| Crystal | Symmetry | Functional | Computed energy band gap [eV] |
|---|---|---|---|
| YSeBr | Pmmn | r²SCAN+rVV10 | 2.7 |